Calculated properties

| compound | space group | case | method | remark | result |
|---|---|---|---|---|---|
| tetragonal NbRh<sub>3</sub>In<sub>2</sub> intermetallic | P4/mmm | - | r²SCAN | - | computed band gap 0.00 eV |
| rhombohedral TiSn<sub>3</sub>S<sub>8</sub> (titanium tin sulfide) | R-3m | neutral Sn self-interstitial (Sn<sub>i</sub>), 24-atom supercell | TPSS | doubtful: the moment doesn't fit the electron count, so bands are partly filled on this k-mesh | computed highest occupied to lowest unoccupied eigenvalue gap 0.000 eV |
| monoclinic CaCr<sub>2</sub>Se<sub>4</sub> (calcium chromium selenide) | P2/m | Br dopant on a Se site (Br<sub>Se</sub>) (4-fold site), 1 out of 16 | r2SCAN+rVV10 | - | net spin magnetic moment per cell 25 Bohr magnetons; largest local spin magnetic moment μ<sub>spin</sub> 3.427 Bohr magnetons |
| trigonal CsInBiH (cesium indium bismuth hydride) | P3m1 | (11-20) slab, thickness t = 9.5 Å | r²SCAN | - | IP 3.85 eV |
| Ta2VW3 | P4/mmm | (110) surface, 8.9 Å film | r²SCAN | - | mean NN distance 2.662 angstrom; film thickness measured between the outermost atomic centers 6.746 angstrom; closest atom–atom distance 2.551 angstrom |
| tetragonal Ti<sub>4</sub>WCo<sub>3</sub> intermetallic | P4/mmm | - | r²SCAN | - | unit-cell parameter a 3.035 angstrom; c-axis lattice parameter 11.88 angstrom; mass per unit volume 8.381 g/cm3; mean NN distance 2.589 angstrom; closest atom–atom distance 2.541 angstrom |
| rhombohedral Cu<sub>2</sub>SnCl<sub>6</sub> (copper tin chloride) | R-3 | sheet, 1-layer-thick film | rVV10 | - | formation energy per atom -0.82 eV atom⁻¹ |
| hexagonal Pd<sub>5</sub>Zn intermetallic | P-62m | neutral vacant Pd site (Va<sub>Pd</sub>) (next to 9 Pd and 3 Zn), palladium-rich, 36 atoms/cell | r²SCAN | - | formation energy 0.97 eV |
| Pb4S3Se | P21/m | (010) surface, 4.2 Å film | HISS+SOC | - | computed band gap 2.19 eV |
| HfCo<sub>6</sub>Zn<sub>5</sub> intermetallic | - | (010) film, t<sub>film</sub> ≈ 12 Å, surface ∥ parent {110}_cubic, outermost Zn → Li | HSE06 | - | density of states within about 0.2 eV of the Fermi energy 0.258 states/eV per atom; spin polarisation of the electronic states near the Fermi level 20.83 %; largest local spin magnetic moment μ<sub>spin</sub> 1.903 Bohr magnetons |
| akimotoite (MgSiO3) | R-3 | Cr substituting for Si, 1 in 8 | PBEsol+U | - | net spin magnetic moment per cell 2 Bohr magnetons; largest local spin magnetic moment μ<sub>spin</sub> 2.171 Bohr magnetons |
| hexagonal BaCa<sub>3</sub>Pd intermetallic | P6<sub>3</sub>/mmc | (10-10) slab, thickness t = 21.1 Å | vdW-DF2 | - | work function φ 2.80 eV |